DFT results

When B6 La3 Ru8 (Fmmm, #69) is calculated with r2SCAN, the energy of formation is -0.48 eV per atom.